Computed values

Compound & Space group & System & Method & Remark & Result & lab value \\
\hline
alpha-tungstic oxide & P4/ncc & uniaxial [001] strain of +1.5% & r2SCAN & - & strong-absorption onset (α = 10 μm⁻¹) 2.298 eV; real part of the complex refractive index at 589 nm 2.969; extinction coefficient at 589 nm 0.147; real part of the complex refractive index at 193 nm 1.289; extinction coefficient at 193 nm 1.096 & unstrained WO3 (P21/c): refractive index = 2.3 \\
CuZn$_{7}$ & Fmmm & biaxially strained by -4.5% in the (010) plane, cell otherwise fixed & HSE06 & - & computed band gap 0.00 eV & - \\
CuPt & Cmmm & - & r2SCAN & - & average volume per atom 13.5 Å³/atom & - \\
ScNi2 & Fd-3m & at 10 GPa & r2SCAN & without LO-TO splitting & maximum zone-center phonon frequency (no LO-TO splitting) 371 cm⁻¹ & - \\